First-principles data

compound; space group; system; functional; relative change in the (0001) interplanar spacing [%]
LaLuO₃; P3m1; (0001) biaxial strain, ε = -0.75%; PBEsol; 0.861
HfTi4V2N7; R3m; -1.5% biaxial strain in the (0001) plane; PBEsol; 1.244
Sc4AlN5; R-3m; -2.4% biaxial strain in the (0001) plane; PBE; 0.947
CdZn₅O₆; P3m1; (0001) biaxial strain, ε = -1.5%; PBE; 1.336
Pb₂Ge₅Si₅; P3m1; (0001) biaxial strain, ε = -0.8%; r²SCAN; 0.421
In₃GaSe₄; P3m1; (0001) biaxial strain, ε = +2%; PBE+D3(BJ); -1.325
ZnSiAsSb; R3m; (0001) biaxial strain, ε = +0.5%; PBE; -0.294
InGaPAs; R3m; +1% biaxial strain in the (0001) plane; PBE; -0.478
WMoS₂Te₂; P-6m2; (0001) biaxial strain, ε = +1.5%; PBE+D3(BJ); -0.625
PbSnSeTe; R3m; (0001) biaxial strain, ε = -1.2%; PBEsol; 1.281
CdZnSSe; P3m1; -0.5% biaxial strain in the (0001) plane; PBE; 0.351
Ga₄TeSeS₂; P3m1; (0001) biaxial strain, ε = -3.6%; PBE+D3(BJ); 2.285